Calculated properties

| Crystal | Symmetry | System | Method | Remark | Result |
|---|---|---|---|---|---|
| Au2Pb | Fd-3m | r2SCAN structure | PBEsol + Boltzmann transport with a constant relaxation time | the same calculation in r2SCAN missed its lab check on Hall coefficients for a constant mean free path | 295 K ordinary Hall coeff. (low field, − for electrons, + for holes) -27.8 ×10⁻¹⁰ m³/C |
| scission of surface-bound CH3C into surface-bound CH3 and a carbon adatom on Rh(211) | - | - | harmonic transition-state theory on optB88-vdW//rev-vdW-DF2 | the same calculation in rev-vdW-DF2 missed its lab check on barriers | log10 of the forward rate coefficient in s⁻¹ at 200 °C -0.7; log10 of the forward rate coefficient in s⁻¹ at 300 °C 1.7; log10 of the forward rate coefficient in s⁻¹ at 400 °C 3.4; log10(k_rev/s⁻¹) at 300 °C, per site at unit coverages 2.3 |
| WO(OH)Cl2* → WOCl2* + OH* on Si-terminated tetragonal WSi2(112) | - | - | optB88-vdW//rev-vdW-DF2 | this method puts whole depositions too far uphill; the surface itself rearranges | energy change of the surface reaction, each species adsorbed on its own -0.56 eV |
| Ru(0001) (clean surface) | - | reaction [C4H9S]* + Ru(EtCp)2 → EtCp* + [C4H9S]Ru(EtCp) (Ru(EtCp)2 = bis(ethylcyclopentadienyl)ruthenium) at a full inhibitor layer of butanethiol (bound by BuSH → C4H9S* + ½ H2; 5.7 per nm²), in-plane cell area 1.57 nm², pressure of the gas 10 Pa | transition-state theory on optB88-vdW//r2SCAN+rVV10 | not checked against measurements; from a constrained structure, not a true saddle; the final products' energy is unknown; with estimated vibrations | log10 of net reaction events per site per second at 150 °C, disregarding competing reactions -94.3; log10 of net reaction events per site per second at 250 °C, disregarding competing reactions -76.6; log10 of net reaction events per site per second at 350 °C, disregarding competing reactions -64.5 |
| fcc Cu Σ9 (221)[1-10] symmetrical tilt grain boundary with Cl impurity | - | energetically preferred site, 0.77 nm² of boundary area per solute atom | DFT (r2SCAN) | - | distance between the chlorine solute and its closest copper neighbor 2.41 Å; Cl solute charge from Bader analysis -0.63 e; Cl solute Voronoi volume 13.3 Å3 |
| gas-phase dissociative electron attachment e⁻ + MgEt(OH) → MgEt⁻ + OH | - | - | CCSD(T)//ωB97X-D3(BJ) | not checked against measurements | minimum energy thermochemically required for the reaction at 0 K 3.88 eV |
| TiN(001)/m-HfO2(010)/TiN(001) stack with 3.7 extra O atoms per nm² | - | Ti atom (bonded to 4 N at 1.96 to 2.12 Å and 1 O at 2.09 Å; 3.2 Å from the defect's centre; in the electrode's outer plane) at Al on N's site (2.4 Å into the monoclinic HfO2(010) from the electrode's outer plane) in a stack | LAK ΔSCF on r2SCAN geometries | atoms' shifts narrowly missed their lab check; one small model of the interface; includes a wider rearrangement of the stack; atoms move off their sites | Ti 2p binding energy shift with respect to the same atom without the defect -0.62 eV |
| α-alumina | R-3c, No. 167 | pair made of a F substitutional on O and a F substitutional on O, ground-state structure at each charge state q | DFT (r2SCAN) | not checked against measurements | minimum principal component of the elastic dipole tensor for q = 0 (positive = expansive) 9.2 eV; median of the three elastic dipole tensor eigenvalues for the defect with charge 0 (positive when the crystal tends to expand) 16.6 eV; largest eigenvalue of the defect force-dipole tensor at charge 0 (positive when the defect expands the lattice) 24.8 eV |
| magnesium oxide | Fm-3m, No. 225 | pair made of a B substitutional on Mg and a N substitutional on O, ground-state structure at each charge state q | hybrid DFT (HSE06) | not checked against measurements | minimum principal component of the elastic dipole tensor for q = 0 (positive = expansive) -0.5 eV; median of the three elastic dipole tensor eigenvalues for the defect with charge 0 (positive when the crystal tends to expand) 1.6 eV; largest eigenvalue of the defect force-dipole tensor at charge 0 (positive when the defect expands the lattice) 8.8 eV |
| polar orthorhombic (Pca21) ZrO2 with Gd on 6.25% of the cation sites and Ta on 6.25% of the cation sites | - | fully relaxed, one Zr28Gd2Ta2O64 special quasirandom structure (SQS), single-domain, x_1 along the long axis and x_3 along P, with P referenced to fluorite | hybrid DFT (HSE06) | not checked against measurements | C44 86 GPa; C55 78 GPa; C66 117 GPa |
| amorphous Si3N4, surface groups: 4.3 NH2/nm² + 4.3 NH/nm² | - | reaction N-H* + WOCl4 → N-WOCl3* + HCl, in-plane cell area 1.16 nm², pressure of the gas 10 Pa | transition-state theory on rev-vdW-DF2//r2SCAN+rVV10 | not checked against measurements; its edge-sharing tetrahedra may be unusually reactive; one patch of a glass that a learned potential made; the slab has a lower form | k_B T² d ln k_des/dT for the gaseous product at 250 °C 0.20 eV; log10 of the desorption rate constant of the gaseous product in s⁻¹ at 250 °C 12.6 |
| amorphous InGaZnO4 of low density (5.53 g/cm³) | - | O atom (bonded to 5 Zn; 3.41 Å from the defect) at interstitial H (charge +1; as a hydroxyl; nearest metals Zn at 2.5 Å, In at 2.6 Å, Zn at 2.6 Å, Ga at 2.7 Å and Zn at 2.9 Å) | DFT (r2SCAN) | not checked against measurements; a learned potential made the glass; the structure isn't a minimum in HSE06; includes a lasting rearrangement of the glass; without the cell's charged background, about 0.2 eV higher per unit of positive charge; with the core hole its sign may differ | O 1s BE shift (initial state only) vs. mean O BE of the defect-free film 0.47 eV; ΔE_B(O 1s, initial state) with respect to the same site in the defect-free cell 0.08 eV |